Computed values

At the HSE06 level, Ti on Zr's site next to Y on Zr's site in monoclinic ZrO2 (space group P21/c) (charge 0, spin 1/2, about C1 symmetry, nucleus: Zr with 7 O at 2.01 to 2.35 Å, 2.19 Å from the atom with the most spin) (remark: a lower, rearranged state exists; the isotropic part is numerically unsure by about 3 MHz; the isotropic part lacks core polarization) shows a smallest-magnitude principal value of the ⁹¹Zr hyperfine tensor of 10.5 MHz, a ⁹¹Zr hyperfine interaction tensor eigenvalue of second-largest magnitude of 12.6 MHz and a ⁹¹Zr principal hyperfine coupling constant of largest magnitude of 12.8 MHz.

According to HSE06, Al on Hf's site next to Ta on Hf's site in HfZrO4 (space group Pc) (polar orthorhombic phase, Hf and Zr in alternate (001) planes, charge -1, spin 1/2, about C1 symmetry, nucleus: Zr with 7 O at 2.02 to 2.31 Å, 3.43 Å from the atom with the most spin) (remark: hardly checked against measurements for such a metal; the isotropic part is numerically unsure by about 3 MHz; the isotropic part lacks core polarization) has a smallest-magnitude principal value of the ⁹¹Zr hyperfine tensor of -6.36 MHz, a ⁹¹Zr hyperfine interaction tensor eigenvalue of second-largest magnitude of -6.73 MHz and a ⁹¹Zr principal hyperfine coupling constant of largest magnitude of -8.01 MHz.